First-principles data

nickel indium antimonide (Ni2InSb) (Pmn21, orthorhombic); DFT-PBE; atomic volume 17 Å^3/atom